DFT results

When AgAu2LaZn2 [P-3m1, #164] is calculated with WC, the N(E) within ~0.2 eV of EF is 0.503 states/eV per atom.

We ran DFT (r2SCAN) on CMgTi3 [Pm-3m, #221] and found that its N(E) within ~0.2 eV of EF is 0.556 states/eV per atom, its ħω_p (directional average) is 3.417 eV and its bulk resistivity × MFP, directional mean is 14.76 10⁻¹⁶ Ω m².

When TlScTe2 [R3m] is calculated with PET-OMat-S (machine-learned potential), the average volume per atom is 32.3 Å3/atom.

We ran DFT (PBEsol) on GeTa [I4_1md, #109] and found that its average volume per atom is 17.5 Å3/atom.